dissociation step *Rh(CH3)(PF3)2 → *Rh(PF3)2 + *CH3 on the (111) facet of Rh by RPBE//rev-vdW-DF2 (remark: DFT didn't follow the whole path) → activation barrier from the adsorbed reactant 0.33 eV
PbTe (Fm-3m), cleavage on the (110) plane, with a stepped cut in a cell of 6.54 × 9.24 Å by r2SCAN+rVV10 on r2SCAN geometries (remark: not checked against measurements) → relaxed work of separation (both faces together, for the lowest structure found in r2SCAN) 0.876 J/m²
freestanding (111)-oriented Hf0.5Zr0.5O2 thin film 5 cation layers thick, cut from the ferroelectric orthorhombic Pca2_1 phase, polar along c, Hf and Zr ordered in alternate layers, positive face with 4 adsorbed H2O minus 1 H⁺, negative face with 4 adsorbed H2O plus 1 H⁺, all per 45 Å² by r2SCAN+rVV10 (remark: not checked against measurements) → mean bond length in cation layer 1 (counted from the polarization's positive face) 2.160 Å, mean bond length in cation layer 2 (counted from the polarization's positive face) 2.141 Å, mean bond length in cation layer 3 (counted from the polarization's positive face) 2.140 Å, mean bond length in cation layer 4 (counted from the polarization's positive face) 2.139 Å, mean bond length in cation layer 5 (counted from the polarization's positive face) 2.141 Å
PtAl (P213), free-standing 0.95 nm diameter [110] nanowire, 34 atoms per repeat, as Al17Pt17 by RPBE on rescaled r2SCAN geometries (remark: this method missed its lab check on elements' work functions; partly reconstructed from the ideal cut) → work function 4.33 eV
amorphous HfO2 with 6.7 OH/nm², tetrakis(tert-butoxo)hafnium adsorbed on a full inhibitor layer of acetylacetone (enol) (bound by Hacac + OH* → C5H7O2* + H2O; 3.3 per nm²), 1.19 nm² surface unit cell by HSE06-D3(BJ)//r2SCAN+rVV10 (remark: not checked against measurements; crowded by its periodic images; one patch of a glass that a learned potential made) → molecular adsorption energy (negative if bound) -1.08 eV
α-quartz SiO2 (P3221, trigonal), Zr at the Si position neighboring the Li interstitial, defect charge of +1 by r²SCAN (remark: such values missed their lab check) → initial-state O 1s binding-energy shift from the perfect crystal (mean over 2 atoms 1.4 Å from the defect's centre) 0.99 eV, initial-state Si 2p binding-energy shift from the perfect crystal (mean over 2 atoms 2.8 Å from the defect's centre) 0.69 eV, initial-state O 1s binding-energy shift from the perfect crystal (one atom 2.9 Å from the defect's centre) 0.57 eV, initial-state O 1s binding-energy shift from the perfect crystal (one atom 3.0 Å from the defect's centre) 0.54 eV, initial-state O 1s binding-energy shift from the perfect crystal (mean over 2 atoms 3.2 Å from the defect's centre) 1.40 eV, initial-state O 1s binding-energy shift from the perfect crystal (mean over 2 atoms 3.6 Å from the defect's centre) 0.78 eV
amorphous carbon-doped silicon oxide (SiCOH) with a methyl/Si molar ratio of two thirds (represented by Si27C18O45H54), reaction Si-O + CH3OH → Si-OCH3 + H-O of one molecule with one Si-O bond, initial state with the molecule next to one 1.63 Å bond chosen for a low-lying TS, where the attacked Si has 4 O neighbors and the leaving O has 2 Si, at 134° to that bond by r2SCAN+rVV10 (remark: the glass is a bond-switching model) → distance from the attacked Si to the leaving O 1.62 Å, distance from the attacked Si to the molecule's O 3.73 Å, distance from the molecule's O to the transferred H 0.97 Å, distance from the leaving O to the transferred H 2.79 Å
a single Cu adatom on Cu(110) under 3% of biaxial compression by transition-state theory on RPBE with r2SCAN+rVV10's prefactor (remark: not checked against measurements; the prefactor is assumed, and may be tenfold off) → rate per path of hopping in the easiest direction (25 °C) 1.4e+09 s⁻¹, rate per path of hopping in the easiest direction (100 °C) 6.9e+09 s⁻¹, rate per path of hopping in the easiest direction (250 °C) 4.3e+10 s⁻¹, rate per path of hopping in the easiest direction (400 °C) 1.2e+11 s⁻¹
electron-impact fragmentation of AlCl(NH2)2 gas into the cation Al(NH2)2⁺ and the atomic anion Cl⁻ by ωB97M-V//ωB97X-D3(BJ) (remark: not checked against measurements) → thermochemical threshold energy at 0 K 8.25 eV
the gas-phase reaction Sn(NMe2)4 + H2S → Sn(NMe2)3(SH) + HNMe2 by ωB97M(2)//PBE0-D3(BJ) (remark: not checked against measurements) → reaction enthalpy at 298 K -61.1 kJ/mol
zinc-blende GaAs, Be at the Ga position, -1 charge state, T_d symmetry by HSE06 at r2SCAN's lattice → mean distance from Be to 4 As neighbours (for the defect's Be, 64-site cell, one k-point) 2.289 Å
La_i in amorphous Ga2O3, +1 charge state, Fermi level at the middle of the gap, averaged over supercells using the most stable site in each by PBEsol on r2SCAN geometries (remark: not checked against measurements; a learned potential made the glass) → solution energy (against bulk La) -5.55 eV, solution energy (against a free La atom) -10.29 eV
CdF2 (111) surface, reaction Cd* + F* + CH4(g) → Cd(CH3)* + HF(g) at a top Cd atom (originally bonded to 7 F), surface unit cell of 1.50 nm² by RPBE//r2SCAN+rVV10 (remark: not checked against measurements; a state may be metastable) → reaction energy of the ligand's uptake 2.04 eV
gaseous MoCl4(NEt2)⁻, triplet, anion of: tetrachloro(diethylamido)molybdenum by ωB97X-D3(BJ) → Hirshfeld charge on the Mo atom 0.56 e, least positive Hirshfeld charge on one Cl atom -0.36 e, most positive Hirshfeld charge on one Cl atom -0.33 e, Hirshfeld charge on the diethylamido ligand -0.19 e, Hirshfeld spin population on the Mo atom 1.68, lowest Hirshfeld spin population on one Cl atom 0.06
4H-SiC (P63mc), O on C's site next to a vacancy of Si, in its lowest form at each charge by r²SCAN (remark: not checked against measurements) → relaxation volume (charge 0) -0.7 Å³, slope of the formation energy with tensile biaxial strain in the (001) plane (charge 0) -20 meV/%, slope of the formation energy with tensile strain under uniaxial stress along [100] (charge 0, minimum over orientations) -34 meV/%, slope of the formation energy with tensile strain under uniaxial stress along [100] (charge 0, maximum over orientations) 44 meV/%
InGaZnO4 (P2/m), Se on O's site, with its cations ordered, on the O site with 2 Ga + 2 Zn neighbours at a mean 2.03 Å, net spin 1 μB at charge +1 and 0 μB at charge 0, in a metastable form at charge 0 by HISS (remark: one charge is never the lowest (negative U); such barriers missed their lab check, and real ones can be far lower) → classical capture barrier from the configuration-coordinate curves (electron capture at charge +1) 0.55 eV, Marcus capture barrier (electron capture at charge +1) 0.67 eV, classical capture barrier from the configuration-coordinate curves (hole capture at charge 0) 0.26 eV, Marcus capture barrier (hole capture at charge 0) 0.17 eV
hydroxylated monoclinic ZrO2(-111), with 4.5 bridging OH per nm², reaction O-H* + Hf(NO3)4 → O-Hf(NO3)3* + HNO3, 1.33 nm² cell, gas at 10 Pa by transition-state theory on rev-vdW-DF2//r2SCAN+rVV10 (remark: not checked against measurements) → Arrhenius activation energy of desorption of the gaseous product (250 °C) 0.76 eV, log10 of the rate constant of desorption of the gaseous product in s⁻¹ (250 °C) 11.1
SiO2 on Si0.75Ge0.25(001) biaxially strained to the Si lattice constant, O atom (bonded to 2 Si at 1.64 Å with an angle of 133°; 2.3 Å from the defect's centre; 0.4 Å into the amorphous SiO2 from the interface) at a regular Si-Si bond (charge 0; 1.4 Å into the Si0.75Ge0.25 from the interface) in a stack by r2SCAN ΔSCF on HSE06 geometries (remark: atoms' shifts narrowly missed their lab check; one small model of the interface; the alloy is an ordered stand-in; atoms move off their sites) → core-level O 1s binding-energy shift (relative to the mean line inside the amorphous SiO2 without the defect) -0.95 eV
NH2/NH-terminated β-Si3N4(0001) (6.0 NH2 nm⁻², 6.0 NH nm⁻²), reaction Hf-N-H* + TaCl5 → Hf-N-TaCl4* + HCl (next cycle's ligand exchange; following N-H* + HfCl4 → N-HfCl3* + HCl and then N-HfCl3* + NH3 → N-HfCl2(NH2)* + HCl and then N-HfCl2(NH2)* + NH3 → N-HfCl(NH2)2* + HCl and then N-HfCl(NH2)2* + NH3 → N-Hf(NH2)3* + HCl; the grafted Hf is bonded to one N and two NH2 of the surface), surface cell area 1.50 nm² by r2SCAN+rVV10 → zero-point correction to the transition-state energy (relative to the separated reactants) -0.07 eV, zero-point correction to the reaction energy (from the separated reactants to the separated products) -0.16 eV
IrAl film grown by thermal ALD from sequential Ir(CH2CHCH2)(CO)3 and Al(CH3)3 exposures, in that order, on Al/Ir-terminated IrAl(110), doses: 10 Pa for 2 s then 100 Pa for 10 s, with 5 s purges by a mean-field microkinetic model on optB88-vdW//rev-vdW-DF2 (worse than guessing on published processes) (remark: this model missed its lab check; growth from the precursor alone may be false; the model has no sink for the precursor's carbon, so any that stays limits growth; unlimited, CVD-like growth from an endless supply of gas, with solid C favoured; not yet steady) → net Al growth per cycle (300 °C) 0.22 atoms/nm², net Ir growth per cycle (300 °C) 0.20 atoms/nm²
NiAl(110) surface carrying 17.3 adsorbed nitrogen atoms per nm², with no adsorbates beforehand, surface unit cell of 0.92 nm² by r2SCAN+rVV10 (remark: a rebuilt layer, which a real surface needn't reach; from a provisional projection) → mean ICOHP of the intact back bonds to Al before the modification (lifted surface Ni bonded to 2 N of the added atoms) -1.63 eV, mean ICOHP of the intact back bonds to Al after the modification (lifted surface Ni bonded to 2 N of the added atoms) -0.20 eV
Au (Fm-3m), Mg on Au's site at the top of the slip by 1/6[11-2] on (111) by PBEsol on r2SCAN geometries (remark: not checked against measurements) → segregation energy (on the site nearest the fault plane, negative if bound) 0.022 eV, segregation energy (on the lowest site near the fault, negative if bound) -0.017 eV
gas-phase reaction GaMe2Et → GaMeEt + Me by a collision-limit estimate on ωB97M-V//PBE0-D3(BJ) (remark: not checked against measurements) → log10 of an upper bound on the high-pressure rate constant in s⁻¹ (200 °C) -17.0, log10 of an upper bound on the high-pressure rate constant in s⁻¹ (300 °C) -10.8, log10 of an upper bound on the high-pressure rate constant in s⁻¹ (400 °C) -6.6
Si(110), with one H on each top Si atom, etch step (*Si)(*SiH)2SiF + H2O(g) → (*SiH)2SiF(OH) + *SiH (H2O breaking the Si-Si back bond), 1.25 nm² cell by r2SCAN+rVV10 → zero-point correction to the activation barrier (from the adsorbed state) -0.01 eV, zero-point correction to the transition-state energy (relative to the separated reactants) 0.04 eV, zero-point correction to the adsorption energy before reaction 0.05 eV, zero-point correction to the reaction energy (from the separated reactants to the product) 0.00 eV
Ga,F-codoped polar orthorhombic ZrO2 (Pca2₁) with Ga on 3.12% of cation sites and F on 1.56% of anion sites, zero stress, single Zr31GaO63F SQS cell, homogeneous polarization switching with polar and spacer layers interchanged by HSE06 on r2SCAN+rVV10 geometries (remark: not checked against measurements; the band's highest image may be no saddle; may be too low, as this method's own top may lie elsewhere; another path to the same state is lower) → switching barrier 46.0 meV per formula unit
gas-phase reaction cyclo[C(C(CH2)(CH3))CHCHC(CH3)CHCH] → cyclo[C(C(CH2)(CH3))CHCHC(CH2)CHCH] + H by CCSD(T)//PBE0-D3(BJ) (remark: not checked against measurements) → reaction enthalpy at 298 K 371.6 kJ/mol
gaseous In(OH)2⁺, singlet, cation of: dihydroxoindium by ωB97X-D3(BJ) → zero-point energy 0.702 eV, lowest harmonic wavenumber 121 cm-1, highest harmonic wavenumber 3823 cm-1
B-Ta2O5, N at the O position, Wyckoff position 8f, coordinated by 2 Ta at 1.92 Å on average by r2SCAN with HSE06 band edges (remark: this method missed its lab check on levels) → zero phonon line (electron capture at charge 0) 2.80 eV, relaxation energy (electron capture at charge 0) 1.06 eV, mean phonon energy (electron capture at charge 0) 60 meV, lower bound on the Huang Rhys factor (electron capture at charge 0) 17.8, classical barrier to nonradiative capture (electron capture at charge 0) 0.71 eV, emission width at 300 K (electron capture at charge 0) 0.66 eV
gas-phase protolysis Rh(Me-amd)(CO)2 + CH3OH → Rh(CH3O)(CO)2 + HMe-amd, HMe-amd: N,N'-dimethylacetamidine, Me-amd: N,N'-dimethylacetamidinate by ωB97X-D3(BJ) → Rh-N distance (reacting bond in the first reactant) 2.07 Å, Rh-N Mayer bond order (reacting bond in the first reactant) 0.93, Hirshfeld charge on the Rh in the first reactant 0.22 e, H-O distance (reacting bond in the second reactant) 0.96 Å, H-O Mayer bond order (reacting bond in the second reactant) 0.98
Ga2O3 (amorphous), Ga atom (neighbours O at 1.84, 1.85, 1.85 and 1.91 Å; nearest metal Ga at 2.91 Å; 6.9 Å from the defect) at an O vacancy holding one H (charge 0; as H on metal; the missing O was bonded to 3 Ga; nearest metals Ga at 1.8 Å, Ga at 1.8 Å, Ga at 1.9 Å, Ga at 3.1 Å and Ga at 3.7 Å) by HSE06 on r2SCAN geometries (remark: a learned potential made the glass; this form is never the stable one in HSE06) → net s spin on the atom (in its PAW sphere) 0.003 electrons, net p spin on the atom (in its PAW sphere) 0.003 electrons, net d spin on the atom (in its PAW sphere) 0.001 electrons
a-InGaZnO (In:Ga:Zn = 2:1:1), Zn atom (bonded to 4 O at 1.90 to 2.09 Å), undefected host, quenched structure no. 3 by r²SCAN (remark: such values missed their lab check; a learned potential made the glass) → quadrupole coupling C_Q of ⁶⁷Zn 27.0 MHz, field-gradient asymmetry η 0.59
a-InGaZnO (In:Ga:Zn = 1:2:1), O atom (bonded to 3 Ga at 1.86 to 2.03 Å), undefected host, quenched structure no. 3 by r²SCAN (remark: such values missed their lab check; a learned potential made the glass) → quadrupole coupling C_Q of ¹⁷O 5.73 MHz, field-gradient asymmetry η 0.21